Calculated properties

[a mean-field microkinetic model on r2SCAN+rVV10//rev-vdW-DF2 (worse than guessing on published processes)] thermal ALD process for Ti5Si3 with TiCl4 as the first precursor and Si2H6 as the second reactant on Si- and Ti-co-terminated Ti5Si3(0001), doses: 10 Pa for 2 s then 100 Pa for 10 s, with 5 s purges (remark: this model missed its lab check; some by-products' volatility is assumed; no growth of Ti5Si3, with solid TiCl3 favoured; that may be false, as this functional puts deposition too far uphill): net Si growth per cycle (100 °C) = 0.00 atoms/nm², net Ti growth per cycle (100 °C) = 0.00 atoms/nm²
[a mean-field microkinetic model on optB88-vdW//rev-vdW-DF2 (worse than guessing on published processes)] MoCl5/Si2Cl6/H2 thermal ALD of Mo3Si (dosed in that order) on Si-terminated Mo3Si(110), doses: 10 Pa for 2 s then 100 Pa for 10 s then 100 Pa for 10 s, with 5 s purges (remark: this model missed its lab check; some by-products' volatility is assumed; no growth of Mo3Si; that may be false, as this functional puts deposition too far uphill; the amount may depend on the film's assumed reach): net Si growth per cycle (300 °C) = -0.036 atoms/nm²
[a mean-field microkinetic model on r2SCAN+rVV10//rev-vdW-DF2 (worse than guessing on published processes)] thermal atomic layer deposition of NiSi2 from Ni(CO)4 followed by SiH2Cl2 on the Si-terminated NiSi2(111) surface, doses: 10 Pa for 2 s then 100 Pa for 10 s, with 5 s purges (remark: this model missed its lab check; growth from the precursor alone may be false; the model has no sink for the precursor's carbon, so any that stays limits growth; saturation is unsure, as dense layers rebuild the surface; unlimited, CVD-like growth from an endless supply of gas, off the film's composition): net Si growth per cycle (400 °C) = 0.019 atoms/nm²
[a mean-field microkinetic model on rev-vdW-DF2 (worse than guessing on published processes)] thermal ALD of TiSi2 on Si/Ti-terminated C54-TiSi2(131) (axes a < b < c) from TiF4, then SiCl4, then H2, doses: 10 Pa for 2 s then 100 Pa for 10 s then 100 Pa for 10 s, with 5 s purges (remark: this model missed its lab check; some by-products' volatility is assumed; no growth of TiSi2; that may be false, as this functional puts deposition too far uphill; the outcome rests on a by-product's vapour pressure, which is very unsure): net Si growth per cycle (300 °C) = 0.00 atoms/nm², net Ti growth per cycle (300 °C) = 0.00 atoms/nm²
[a mean-field microkinetic model on r2SCAN+rVV10//rev-vdW-DF2 (worse than guessing on published processes)] thermal ALD of TaSi2 on Si-terminated TaSi2(10-12) from TaH3Cp2, then SiH2I2, doses: 10 Pa for 2 s then 100 Pa for 10 s, with 5 s purges (remark: this model missed its lab check; the model has no sink for the precursor's carbon, so any that stays limits growth; saturation is unsure, as dense layers rebuild the surface; no growth of TaSi2, with solid SiC favoured; that may be false, as this functional puts deposition too far uphill): net Si growth per cycle (100 °C) = 0.00 atoms/nm², net Ta growth per cycle (100 °C) = 0.00 atoms/nm², net Si growth per cycle (200 °C) = 0.00 atoms/nm², net Ta growth per cycle (200 °C) = 0.00 atoms/nm², net Si growth per cycle (300 °C) = 0.00 atoms/nm², net Ta growth per cycle (300 °C) = 0.00 atoms/nm²
[a mean-field microkinetic model on optB88-vdW//rev-vdW-DF2 (worse than guessing on published processes)] thermal ALD of TiSi on Si-terminated TiSi(210) (axes b < c < a) from Ti(N(CH3)2)4, then SiCl4, then H2, doses: 10 Pa for 2 s then 100 Pa for 10 s then 100 Pa for 10 s, with 5 s purges (remark: this model missed its lab check; growth from the precursor alone may be false; the model has no sink for the precursor's carbon, so any that stays limits growth; saturation is unsure, as dense layers rebuild the surface; no growth of TiSi, with solid TiN favoured; that may be false, as this functional puts deposition too far uphill): net Si growth per cycle (100 °C) = 0.00 atoms/nm², net Ti growth per cycle (100 °C) = 0.00 atoms/nm²
[a mean-field microkinetic model on rev-vdW-DF2 (worse than guessing on published processes)] thermal ALD of ZrSi2 on Si-terminated ZrSi2(021) (axes c < a < b) from Zr(CH3O)(MeCp)2(CH3), then Si2Cl6, then H2, doses: 10 Pa for 2 s then 100 Pa for 10 s then 100 Pa for 10 s, with 5 s purges (remark: this model missed its lab check; the model has no sink for the precursor's carbon, so any that stays limits growth; saturation is unsure, as dense layers rebuild the surface; no growth of ZrSi2, with solid ZrO2 favoured; that may be false, as this functional puts deposition too far uphill): net Si growth per cycle (300 °C) = 0.00 atoms/nm², net Zr growth per cycle (300 °C) = 0.00 atoms/nm², net Si growth per cycle (400 °C) = 0.00 atoms/nm², net Zr growth per cycle (400 °C) = 0.00 atoms/nm²